DFT results

r²SCAN+rVV10 run on Nb-Ni compound Nb8Ni (I4/mmm), (110) facet, 13.5 Å slab finished: surface energy σ = 2.75 J m⁻²
r²SCAN run on La-Rh-Ga compound LaRhGa (P4/nmm), (100) facet, 4.3 Å slab finished: surface energy σ = 1.06 J m⁻²
DFT-LDA run on AlBNP (11-20) surface (P3m1), 4.7 Å slab (remark: doubtful: it includes the strain energy of another functional's geometry) finished: surface energy σ = 1.72 J m⁻²
r²SCAN run on Pt-Pd compound Pt8Pd (I4/mmm), (110) facet, 5.9 Å slab finished: surface energy σ = 2.05 J m⁻²
GGA-PBEsol run on stishovite (SiO2) (P42/mnm), (110) facet, 8.9 Å slab finished: surface energy σ = 1.44 J m⁻²; vs experiment: SiO2 (phase not stated): mean surface energy = 0.307 J/m² (silica)
HSEsol run on Sc2Rh6B (Fm-3m), (111) surface, 9.1 Å film (remark: doubtful: it includes the strain energy of another functional's geometry) finished: surface energy σ = 2.44 J m⁻²
r²SCAN run on W-Ru-Ir-Cu compound W2RuIr4Cu (P3m1), (11-20) facet, 6.8 Å slab finished: surface energy σ = 3.16 J m⁻²
HSE run on LuVO3 (lutetium vanadium oxide) (Pnma), (100) facet, 11.1 Å slab finished: surface energy σ = 1.45 J m⁻²
HSE run on Fe8Co2Si (iron cobalt silicide) (C2/m), (100) facet, 13.7 Å slab (remark: doubtful: it includes the strain energy of another functional's geometry) finished: surface energy σ = 2.38 J m⁻²
r²SCAN+SOC run on YSc5S6 (yttrium scandium sulfide) (C2/m), (010) facet, 11.0 Å slab finished: surface energy σ = 1.06 J m⁻²
r²SCAN run on Ti7Cr6 (R-3m), (10-11) surface, 8.2 Å film finished: surface energy σ = 2.56 J m⁻²
DFT-LDA run on Fe-Ir compound Fe5Ir (Cmmm), (100) facet, 6.1 Å slab (remark: doubtful: it includes the strain energy of another functional's geometry) finished: surface energy σ = 3.42 J m⁻²
SevenNet-l3i5 (machine-learned potential) run on TlMnCl3 (Pnma), (001) surface, 21.7 Å film finished: surface energy σ = 0.09 J m⁻²
DFT-LDA run on Ga5NP3As (R3m), (11-20) surface, 3.8 Å film (remark: doubtful: it includes the strain energy of another functional's geometry) finished: surface energy σ = 0.58 J m⁻²
r²SCAN+SOC run on Ta-V-Rh compound Ta3V3Rh2 (R32), (10-10) facet, 8.0 Å slab (remark: doubtful: it includes the strain energy of another functional's geometry) finished: surface energy σ = 3.01 J m⁻²
EAM (force field) run on Pt-Cu compound Pt2Cu13 (P-1), (010) facet, 10.7 Å slab finished: surface energy σ = 2.51 J m⁻²
r²SCAN run on Ag-Cu compound Ag5Cu4 (Fmm2), (010) facet, 17.6 Å slab finished: surface energy σ = 1.08 J m⁻²
r²SCAN+D3(BJ)-ATM run on Ta2NbAsP2 (010) surface (Amm2), 14.9 Å slab finished: surface energy σ = 2.96 J m⁻²
HSE run on MgCdZnTe3 (Cm), (010) surface, 8.9 Å film finished: surface energy σ = 0.27 J m⁻²
DFT-LDA run on MgZn2SSe2 (11-20) surface (P3m1), 8.0 Å slab (remark: doubtful: it includes the strain energy of another functional's geometry) finished: surface energy σ = 0.50 J m⁻²
r²SCAN run on LaAg8Te6 (lanthanum silver telluride) (R-3), (10-11) facet, 12.6 Å slab finished: surface energy σ = 0.31 J m⁻²
r²SCAN+SOC run on IrRh2 (I41/amd), (001) surface, 17.1 Å film (remark: doubtful: it includes the strain energy of another functional's geometry) finished: surface energy σ = 2.97 J m⁻²
PET-OMat-S (machine-learned potential) run on Y2Fe3Si (yttrium iron silicide) (P63/mmc), (10-10) facet, 13.2 Å slab finished: surface energy σ = 1.21 J m⁻²
r²SCAN+SOC run on Sc5SnTe5 (scandium tin telluride) (C2/m), (100) facet, 18.4 Å slab (remark: doubtful: it includes the strain energy of another functional's geometry) finished: surface energy σ = 1.01 J m⁻²